Calculated properties

r2SCAN+rVV10 predicts that the reaction O-Co(C5H5)* + H2O → O-Co(OH)* + CpH (co-reactant's ligand exchange; following O-H* + CoCp2 → O-Co(C5H5)* + CpH; the grafted Co is bonded to one O and two OH of the surface) on hydroxyl-terminated α-Al2O3(0001), 15.3 bridging OH per nm² (1.37 nm² cell) (remark: the reference surface isn't in its lowest form; the reference surface relaxed to a lower form; the surface rearranged as it relaxed) has a Co-O internuclear distance across the new bond in the optimized product structure of 1.80 Å.